Crystal; Symmetry; System; Functional; Remark; a_iso(²⁷Al) [MHz]; Axial hyperfine coupling constant b of ²⁷Al with A∥ = a + 2b [MHz]
wurtzite AlN; P6_3mc; N-site O, charge 0, spin 1/2, about Cs symmetry, nucleus: Al with 3 N at 1.88 to 1.94 Å and 1 O at 2.03 Å, with the most spin, mean of 2 alike; r2SCAN on HSE06 geometries; "this charge is never the stable one; the isotropic part lacks core polarization"; 194; 16.3
alpha-Al2O3; R-3c; Al-site In, charge +1, spin 1/2, about C1 symmetry, nucleus: Al with 6 O at 1.82 to 1.96 Å, 1.95 Å from the atom with the most spin; PBEsol on HSE06 geometries; the isotropic part lacks core polarization; -8.13; 0.49
β-Si3N4; -; Si-site C paired with Si-site Al, charge 0, spin 1/2, about C1 symmetry, nucleus: Al with 4 N at 1.81 to 1.93 Å, part of the defect, 3.33 Å from the atom with the most spin; PBEsol on HSE06 geometries; the isotropic part lacks core polarization; -5.33; 0.41